First-principles data

## MgHg2Te3 [Cmc2_1], V_Hg defect
hybrid DFT (HSE06) results
(+2/0) defect level above the top of the valence band: 0.34 eV
(+2/0) defect level below the bottom of the conduction band: 0.78 eV
(0/−2) defect level above the top of the valence band: 0.43 eV
(0/−2) defect level below the bottom of the conduction band: 0.69 eV

## SrSiO3 [Pm-3m], interstitial Sr
r²SCAN with HSE06 band edges results
remark: further charges may be stable
unpaired-electron count n_unp at a net charge of +2: 0.00
unpaired-electron count n_unp at a net charge of +1: 1

## monoclinic gallium oxide, H_i–N_O center
hybrid DFT (HSE06) results
remark: N_O–H_i(+5) may not be converged
binding energy E_b (energy cost of separating the pair) for N_O^•••• + H_i^• → (N_O-H_i)^•••••: -1.10 eV

## Ca2Ti3O8 (31-1) surface [C2/m], 2 O termination above Ti
DFT (r2SCAN) results
surface relaxation Δz of the outer O atoms (relative to the slab center, outward positive): -0.01 Å